First-principles data

At the DFT (r2SCAN) level, NiMnAs (space group No. 129) shows a calculated density of 7.48 g/cm3, an energy relative to competing phases of 10 meV atom⁻¹, an atomisation energy per atom of 3.99 eV/atom and an electronic DOS g(EF) of 0.51 per eV per atom.